First-principles data

Al5PAsSb3 (Imm2, #44), (100) face, thickness t = 8.4 Å by r2SCAN meta-GGA => VBM depth below vacuum 5.1 eV
HfCo4Zn8 (C2/m, #12), v(Zn)[0] defect (14-fold site), 26-atom cell, chemical potentials of the pure elements by DFT (PBEsol) => ΔE_f 1.4 eV
In7AlP8 (Fmm2), Te substituting for P (site 4 of 4), 12.5% Te by r2SCAN meta-GGA => unit cell dimension a 8.371 Å, length of lattice vector b 17.11 Å, length of lattice vector c 11.88 Å, mean dopant-site bond length (CN = 4) 2.865 Å, relative change in volume per atom 6.264 %
Bi2TeO5 (Aem2, #39), P(Bi) defect (3-fold site), site fraction 1/8 by DFT-LDA (remark: doubtful: it includes the strain energy of another functional's geometry) => ΔE_sub -0.9 eV
KNa7O4 (Imm2) by r2SCAN meta-GGA => formation energy per atom -1.3 eV per atom
PtAu (P63/mmc, #194), (10-10) face, thickness t = 9.7 Å by r2SCAN meta-GGA => mean nearest-neighbor separation 2.751 Å, film thickness (nucleus to nucleus) 7.630 Å, minimum interatomic distance 2.698 Å
Hf3ZrO8 (C2/m) by SG4 => calculated largest energy gap near the Fermi level 3.753 eV, calculated gap between the highest occupied and lowest unoccupied levels 3.753 eV
Mg2Cd3SeTe4 (R3m, #160), (11-20) face, thickness t = 4.5 Å by r2SCAN meta-GGA => surface energy γ 0.3 J/m²
lead palladium oxide (Imma, #74), v(Pb)[0] defect, 32-atom simulation cell by r2SCAN+rVV10 => density of states within about 0.4 eV of the Fermi energy 0.328 states/eV per atom
Pb2CdTe3 (Immm, #71), (001) face, thickness t = 19.9 Å by r2SCAN meta-GGA => VBM depth below vacuum 4.6 eV
La3CdAlS7 (P63, #173), Li(i)[0] defect, 24-atom cell, chemical potentials of the pure elements by r2SCAN meta-GGA => ΔE_f 0.2 eV
MgZnTe2 (Pna21), (010) surface, 8.9 Å film by HISS (remark: doubtful: it includes the strain energy of another functional's geometry) => surface energy γ 0.3 J/m²
kesterite-type copper zinc tin selenide, Sc(Sn) defect, site fraction 1/5 by r2SCAN meta-GGA => unit cell dimension a 5.695 Å, length of lattice vector c 11.37 Å, mean dopant-site bond length (CN = 4) 2.575 Å, relative change in volume per atom -0.242 %
Hf3AuN (Pm-3m, #221), Au(Hf)[0] defect, 40-atom cell, chemical potentials of the pure elements by r2SCAN+D3(BJ)-ATM => ΔE_f 2.6 eV
Fe5PtPdNi3 (Amm2, #38), (010) face, thickness t = 3.6 Å by PET-OMat-S (machine-learned potential) => surface energy γ 2.2 J/m²
AcHO2 (P21, #4), (100) face, thickness t = 17.0 Å by HSE06 hybrid DFT => calculated energy band gap 4.3 eV
Co3NiAs3S5 (R3, #146), Cu(Co) defect, site fraction 1/6 by DFT (PBEsol) => ΔE_sub 1.2 eV
high-pressure clinoenstatite (MgSiO3) (C2/c), Fe substituting for Si, 8.33% Fe by r2SCAN+rVV10 (remark: doubtful: the cell isn't fully relaxed) => calculated largest energy gap near the Fermi level 2.112 eV, calculated gap between the highest occupied and lowest unoccupied levels 0.992 eV [experiment: undoped MgSiO3 (enstatite, Pbca): band gap = 8.8 eV (300 K, normal-incidence specular reflectance)]
Sr2Zn5Sn3 (Cmm2, #35) by r2SCAN meta-GGA => unit cell dimension a 6.326 Å, length of lattice vector b 6.338 Å, length of lattice vector c 11.59 Å
Pt4S3Se3Te2 (P1, #1), Bi(Te) defect (site 1 of 2), site fraction 1/4 by r2SCAN+D3(BJ) => unit cell dimension a 3.713 Å, length of lattice vector b 6.504 Å, length of lattice vector c 10.97 Å, mean dopant-site bond length (CN = 3) 2.757 Å, relative change in volume per atom -0.881 %
In3AlAsSb3 (Amm2), Pb substituting for Al, 1 in 4 by MS1 (remark: doubtful: it includes the strain energy of another functional's geometry) => ΔE_sub 1.2 eV
Sr2Ir4InSb3 (C222), Ga substituting for Sb (4-fold site), 1 in 9 by DFT (PBEsol) => ΔE_sub 0.2 eV
K2AgVSe4 (Fddd, #70), Cl(Se) defect, site fraction 1/16 by optB88-vdW => total spin magnetic moment of the cell 1 μB, highest spin magnetic moment among all atomic sites 0.986 μB
In4Ga3AlSe8 (P-42m), neutral Se vacancy (next to 1 Al and 1 Ga), 32-atom cell by HSE06 hybrid DFT => density of states within about 0.4 eV of the Fermi energy 0.111 states/eV per atom